| formula | symmetry | case | method | quadrupole coupling eQVzz/h of ⁶⁹Ga [MHz] | net spin on the atom (in its Voronoi cell) [electrons] |
|---|---|---|---|---|---|
| wurtzite GaN | P63mc | Fe on Ga's site next to a vacancy of N, charge +2, spin 2, about Cs symmetry, nucleus: Ga with 3 N at 1.87 to 1.88 Å, 3.66 Å from the atom with the most spin | PBEsol on HSE06 geometries | 98.6 | -0.045 |